{"compound": "Y2ScRh3", "system": "(010) film, about 14 Å thick ({110} on the underlying cubic axes)", "method": "DFT (LDA)", "remark": "doubtful", "average DOS within approximately ±0.2 eV of the Fermi level [states/eV per atom]": 0.602}
{"compound": "AlB2-type ZrB2", "system": "(10-11) surface plane, 6.5 Å thick", "method": "optB88-vdW", "average DOS within approximately ±0.2 eV of the Fermi level [states/eV per atom]": 0.331}
{"compound": "CaRhGa3", "space_group": "I4mm, #107", "system": "(100) surface plane, 6.3 Å thick", "method": "optB88-vdW", "average DOS within approximately ±0.2 eV of the Fermi level [states/eV per atom]": 0.646}
{"compound": "V7Rh", "space_group": "I4/mmm, #139", "system": "(100) surface plane, 4.2 Å thick", "method": "DFT-r2SCAN", "average DOS within approximately ±0.2 eV of the Fermi level [states/eV per atom]": 1.582}